When TaO(AsO4) (P212121) is calculated with r2SCAN, the calculated smallest valence-to-conduction band separation at the same k-point is 4.24 eV.